Compound & Case & Theory & Remark & C_Q (e²qQ/h) of ⁶⁷Zn [MHz] \\
\hline
am-InGaZnO$_{4}$ & Zn atom (bonded to 3 O; to 4 O without the defect; 2.38 Å from the defect) at interstitial H (charge -1; as a hydroxyl; nearest metals Zn at 2.4 Å, Ga at 2.4 Å, Zn at 2.5 Å, In at 2.7 Å and In at 2.8 Å) & LAK on r2SCAN geometries & such values missed their lab check; a learned potential made the glass; metals trap two of the electrons, and in HSE06 such forms are almost never as stable as charge +1 & 49.0 \\